We ran r2SCAN on 2H-ScCuO2 (P63/mmc) (uniaxial strain ∥ [1-100]: -3%) and found that its calculated band gap E_g is 2.4 eV. Experimentally, unstrained ScCuO2 (phase not stated) has a band gap of 3.5 eV.
When CsGaCdBr6 (P312) is calculated with MACE-MPA-0 (machine-learned potential), the bulk modulus B_0 is 10 GPa.
When tetragonal Ag2HgGeTe4 (I-4) (ε_biax = +0.75% in the (001) plane) is calculated with PBEsol, the minimum optical phonon frequency ω_min at the Γ point (imaginary modes negative) is 23.03 1/cm.
We ran PET-OMat-S (machine-learned potential) on NaLi2LaSb2 (P-3m1) and found that its formation energy per atom is -0.8 eV per atom.
We ran PBEsol on orthorhombic KAuSeS (Pmc21) and found that its formation energy per atom is -0.6 eV per atom.
When rhombohedral ZrTeHI (R3m) is calculated with SevenNet-0+D3(BJ) (machine-learned potential) (remark: without LO-TO splitting), the top zone-centre optical mode is 899 1/cm.
When orthorhombic SbNbO4 (Cmc21) (ε_biax = +1.6% in the (001) plane) is calculated with r2SCAN, the ΔE vs. the undeformed cell is 4.894 meV atom⁻¹ and the average in-plane stress (tensile positive) is 3.479 GPa.
We ran HISS+SOC on SnPd2Cu (Fm-3m) and found that its volume is 15 Å³ per atom.